Simulation summary

tetragonal silver lithium fluoride (Ag2Li3F5) (space group I4/mmm), P = 4.5 GPa by PET-MAD-S 1.6 (machine-learned potential) (remark: doubtful: it relaxed to a cell whose proportions differ from the given one's by over 8%) => average volume per atom 10.1 Å³ per atom